RbLiZrF6 in P312 / r²SCAN / theoretical density: 3.198 g/cm³ / avg. NN distance rNN: 2.109 Å / lattice constant a: 5.412 Å / lattice parameter c: 6.093 Å / mean bond length between the Rb site and its 6 nearest neighbours: 2.824 Å
Ag4Al in Cmmm / r²SCAN / theoretical density: 8.303 g/cm³ / avg. NN distance rNN: 2.626 Å / lattice constant a: 4.346 Å / length of lattice vector b: 9.595 Å / lattice parameter c: 4.398 Å / mean bond length between the Ag site and its 11 nearest neighbours: 2.916 Å
lithium monouranate (Li2UO4) in I4/mmm / r²SCAN / theoretical density: 5.375 g/cm³ / avg. NN distance rNN: 1.930 Å / lattice constant a: 4.345 Å / lattice parameter c: 10.34 Å / mean bond length between the Li site and its 9 nearest neighbours: 2.724 Å
PbHf2Ba3O9 in P-3m1 / HSE / theoretical density: 8.354 g/cm³ / avg. NN distance rNN: 2.259 Å / lattice constant a: 5.942 Å / lattice parameter c: 7.281 Å / mean bond length between the Pb site and its 6 nearest neighbours: 2.144 Å
Ge3S2Se in Immm / r²SCAN / theoretical density: 4.877 g/cm³ / avg. NN distance rNN: 2.707 Å / lattice constant a: 3.867 Å / length of lattice vector b: 5.479 Å / lattice parameter c: 11.60 Å / mean bond length between the Ge site and its 6 nearest neighbours: 2.737 Å
AlNaRbCsH6 in F-43m, +0.5% biaxial strain in the (001) plane / r²SCAN / theoretical density: 3.010 g/cm³ / avg. NN distance rNN: 2.094 Å / shortest Al–neighbor distance in the first coordination shell: 1.786 Å / longest Al bond length in the first coordination shell: 1.787 Å / lattice strain Δd/d0 of the (001) planes: -0.428 %
In3Ta5 in Cmmm / r²SCAN / theoretical density: 13.68 g/cm³ / avg. NN distance rNN: 2.910 Å / lattice constant a: 8.973 Å / length of lattice vector b: 8.994 Å / lattice parameter c: 3.758 Å / mean bond length between the Ta site and its 12 nearest neighbours: 3.006 Å
HgPb2SSe2 in Imm2 / r²SCAN / theoretical density: 8.387 g/cm³ / avg. NN distance rNN: 2.905 Å / lattice constant a: 4.203 Å / length of lattice vector b: 6.051 Å / lattice parameter c: 12.53 Å / mean bond length between the Hg site and its 6 nearest neighbours: 2.901 Å
BiIn2LaTe3S in Pm / r²SCAN / theoretical density: 5.919 g/cm³ / avg. NN distance rNN: 3.005 Å / lattice constant a: 7.676 Å / length of lattice vector b: 4.459 Å / lattice parameter c: 8.490 Å / β (conventional cell): 106.6 deg
Sr4SbBiO in I4mm / r²SCAN / theoretical density: 5.273 g/cm³ / avg. NN distance rNN: 2.883 Å / lattice constant a: 4.986 Å / lattice parameter c: 17.66 Å / Sr-site bond distance averaged over the first neighbor shell: 3.062 Å
In3GaAsBi3 in R3m / r²SCAN / theoretical density: 6.751 g/cm³ / avg. NN distance rNN: 2.758 Å / lattice constant a: 4.593 Å / lattice parameter c: 45.08 Å / mean bond length between the Bi site and its 4 nearest neighbours: 2.847 Å
TaSi in P-6m2 / r²SCAN / theoretical density: 10.92 g/cm³ / avg. NN distance rNN: 2.652 Å / lattice constant a: 3.036 Å / lattice parameter c: 3.981 Å / mean bond length between the Si site and its 6 nearest neighbours: 2.652 Å
Mo3TaW2 in P4mm / GGA-PBEsol / theoretical density: 14.67 g/cm³ / avg. NN distance rNN: 2.726 Å / lattice constant a: 3.157 Å / lattice parameter c: 9.502 Å / mean bond length between the W site and its 14 nearest neighbours: 2.918 Å
ordered In1.5Al0.5PN in Pmm2 / r²SCAN / theoretical density: 5.134 g/cm³ / avg. NN distance rNN: 2.249 Å / lattice constant a: 3.730 Å / length of lattice vector b: 3.843 Å / lattice parameter c: 10.41 Å / mean bond length between the N site and its 4 nearest neighbours: 2.170 Å
Cd2Be2S3Se in Pmm2 / r²SCAN / theoretical density: 4.320 g/cm³ / avg. NN distance rNN: 2.271 Å / lattice constant a: 3.743 Å / length of lattice vector b: 3.782 Å / lattice parameter c: 11.35 Å / mean bond length between the Be site and its 4 nearest neighbours: 2.197 Å
AgMgKTe2 in I-4m2 / r²SCAN / theoretical density: 4.556 g/cm³ / avg. NN distance rNN: 3.044 Å / lattice constant a: 4.497 Å / lattice parameter c: 15.37 Å / mean bond length between the K site and its 8 nearest neighbours: 3.802 Å
GaAuTe2 in I-42d / r²SCAN / theoretical density: 7.205 g/cm³ / avg. NN distance rNN: 2.675 Å / lattice constant a: 6.260 Å / lattice parameter c: 12.28 Å / mean bond length between the Ga site and its 4 nearest neighbours: 2.657 Å
AgCu6Ge in P-6m2 / r²SCAN / theoretical density: 9.232 g/cm³ / avg. NN distance rNN: 2.570 Å / lattice constant a: 5.229 Å / lattice parameter c: 4.268 Å / mean bond length between the Ag site and its 12 nearest neighbours: 2.629 Å
Hg7S5Te2 in R3m / r²SCAN / theoretical density: 7.552 g/cm³ / avg. NN distance rNN: 2.598 Å / lattice constant a: 4.316 Å / lattice parameter c: 74.40 Å / mean bond length between the Hg site and its 4 nearest neighbours: 2.653 Å
BaAs2Sb in C2/m / r²SCAN / theoretical density: 5.466 g/cm³ / avg. NN distance rNN: 2.707 Å / lattice constant a: 12.59 Å / length of lattice vector b: 8.260 Å / lattice parameter c: 5.186 Å / β (conventional cell): 112.8 deg
Al3B2P4Sb in R3m / r²SCAN / theoretical density: 3.161 g/cm³ / avg. NN distance rNN: 2.184 Å / lattice constant a: 3.680 Å / P-site bond distance averaged over the first neighbor shell: 2.215 Å
Sr2NH in R3m / HSE / theoretical density: 3.941 g/cm³ / avg. NN distance rNN: 2.638 Å / lattice constant a: 3.751 Å / lattice parameter c: 19.73 Å / mean bond length between the Sr site and its 6 nearest neighbours: 2.728 Å
Cs2RbNbSe3Te in Cm / r²SCAN / theoretical density: 4.061 g/cm³ / avg. NN distance rNN: 2.867 Å / lattice constant a: 8.517 Å / length of lattice vector b: 12.08 Å / lattice parameter c: 7.122 Å / β (conventional cell): 115.5 deg
AlAu in P-6m2, 3 + 3 superlattice / r²SCAN / theoretical density: 11.03 g/cm³ / avg. NN distance rNN: 2.704 Å / lattice constant a: 2.992 Å / lattice parameter c: 13.05 Å / average distance d_avg from Al to the 12 nearest atoms: 2.857 Å / average distance d_avg from Au to the 12 nearest atoms: 2.915 Å [measured: AlAu (monoclinic B31, P21/m): density = 10.7 g/cm³]
RhHgTlI6 in P312 / HSE / theoretical density: 5.774 g/cm³ / avg. NN distance rNN: 2.809 Å / lattice constant a: 7.440 Å / lattice parameter c: 7.615 Å / mean bond length between the Hg site and its 6 nearest neighbours: 3.015 Å
LaMoN3 in Ama2 / r²SCAN / theoretical density: 5.651 g/cm³ / avg. NN distance rNN: 1.980 Å / lattice constant a: 3.956 Å / length of lattice vector b: 14.32 Å / lattice parameter c: 5.746 Å / mean bond length between the La site and its 6 nearest neighbours: 2.542 Å
Ca2SrBaP2O in I4mm / HSE / theoretical density: 3.692 g/cm³ / avg. NN distance rNN: 2.667 Å / lattice constant a: 4.600 Å / lattice parameter c: 16.29 Å / mean bond length between the P site and its 9 nearest neighbours: 3.222 Å
Ga3CuY2 in Cm / GGA-PBEsol / theoretical density: 6.593 g/cm³ / avg. NN distance rNN: 2.654 Å / lattice constant a: 10.20 Å / length of lattice vector b: 4.331 Å / lattice parameter c: 7.063 Å / β (conventional cell): 133.3 deg
ordered Zr0.25Ti0.75S2 in R-3m / r2SCAN+D3(BJ) / theoretical density: 3.296 g/cm³ / avg. NN distance rNN: 2.438 Å / lattice constant a: 6.957 Å / lattice parameter c: 17.72 Å / mean bond length between the S site and its 3 nearest neighbours: 2.455 Å
In2KCs2I5 in C2/m / GGA-PBEsol / theoretical density: 4.204 g/cm³ / avg. NN distance rNN: 3.467 Å / lattice constant a: 17.12 Å / length of lattice vector b: 5.055 Å / lattice parameter c: 12.22 Å / β (conventional cell): 119.1 deg
D1a WNi4 / r²SCAN / theoretical density: 12.24 g/cm³ / avg. NN distance rNN: 2.509 Å / lattice constant a: 5.684 Å / lattice parameter c: 3.515 Å / mean bond length between the Ni site and its 14 nearest neighbours: 2.664 Å [measured: a = 5.73, c = 3.55 Å (body-centred tetragonal)]
Al2GaSb3 in C222 / r²SCAN / theoretical density: 4.611 g/cm³ / avg. NN distance rNN: 2.668 Å / lattice constant a: 6.169 Å / length of lattice vector b: 18.51 Å / lattice parameter c: 6.170 Å / mean bond length between the Sb site and its 4 nearest neighbours: 2.671 Å